DFT results

(101) surface of α-cristobalite SiO$_2$ with 4.9 Q³ silanols/nm², band of the antisymmetric B-O stretch of OH bonded to B (one mode per cell) at the reacting site before the step B-O-H* + Hf(NMe2)4 → B-O-Hf(NMe2)3* + HNMe2 (earlier: BCl3 binds at O-H and loses Cl as HCl, then H2O replaces the grafted group's Cl with OH, releasing HCl (twice)), computational cell 1.6 nm² in area
functional: r2SCAN+rVV10
remark: such values missed their lab check in r2SCAN+rVV10
harmonic frequency ω: 1368 cm-1
harmonic wavenumber ν̃ of the deuterated analogue (D instead of H): 1354 cm-1